formula	space group	functional	V/N [Å3/atom]
tetragonal HfCo2B2	No. 139	GGA-PBEsol	9.9